{"compound": "Mg4Se3S", "space_group": "Pmn21", "system": "(110) surface, ending in MgS over MgSe", "method": "r2SCAN+rVV10", "E_surf [J/m²]": 0.65}